DFT results

Crystal & Symmetry & System & Method & Remark & Mean electron effective mass [electron masses] \\
\hline
Ag4I3Cl & Pm-3m & - & r²SCAN & - & 0.31 \\
Cu2S3Si & Imm2 & - & r²SCAN+rVV10 & - & 0.40 \\
Cl2HfI4Rb2 & C2/m & - & HSEsol & doubtful & 1.13 \\
B2Ba2CaS6 & C2/m & - & HISS & - & 0.74 \\
stannite Cu2GeHgTe4 & - & - & HISS & doubtful & 0.16 \\
ordered Hg0.2Mg0.8S & I-4m2 & - & r²SCAN & - & 0.32 \\
Lu2O5Ti & C2/c & - & r²SCAN & doubtful & 3.42 \\
AsCd2O6Y & R3 & - & r²SCAN & - & 0.30 \\
ClSTl3 & C2/m & - & rVV10 & - & 0.39 \\
GaNbO4 & I-4m2 & - & LAK & doubtful & 0.63 \\
Al6FeHfOs2Ti2 & Imm2 & - & TASK & doubtful & 0.45 \\
Be4Se2Te3Zn & I-4m2 & - & GGA-PBEsol & - & 0.29 \\
BaI6KRbSn & R3 & - & HSE & - & 0.81 \\
Cl6InPbSc & P312 & - & r²SCAN & - & 3.63 \\
Br2Ca4NP & P2/m & - & r²SCAN+SOC & - & 0.51 \\
ordered Mg0.8Zn0.2O & I4/mmm & - & GGA-PBEsol & - & 0.34 \\
Cd4PbSe5 & I-4 & - & HLE17 & - & 0.77 \\
Mg4SSeTe2 & P3m1 & - & r²SCAN & - & 0.25 \\
NaCaHgSb & F-43m & - & GGA-PBEsol & - & 0.16 \\
Na2PS4Tl & I-42m & - & GGA-PBEsol & - & 1.17 \\
BaRaSe2 & Pmmm & 3/3 SL & r²SCAN & doubtful & 0.43 \\
Cl4F2Rb2Si & C2/m & - & WC & - & 0.61 \\
Mo4S7Se & Cm & - & optPBE-vdW & - & 0.69 \\
ordered In0.6Ga0.2Al0.2Sb & Cm & - & r²SCAN & - & 0.03 \\
Li2PtS2 & Cmc21 & - & r²SCAN+SOC & - & 0.64 \\
Cd2O4Rb2Sr & C2/m & - & OFR2 & - & 0.41 \\
HgAl4Sb4S & R3m & - & GGA-PBEsol & doubtful: the gap is so narrow that the bands may be inverted & 0.08 \\
Bi5O8SSb & P1 & - & GGA-PBEsol & - & 0.45 \\
CsMgBeBr5 & P1 & - & r²SCAN & - & 0.36 \\
BiO4Sb & I41/a & - & r²SCAN+D3(BJ) & - & 0.73 \\
Mg3Cd2ZnSe6 & P-4m2 & - & r²SCAN & - & 0.17 \\
Br5Cd2ClSr & Cm & - & MS1 & - & 0.43 \\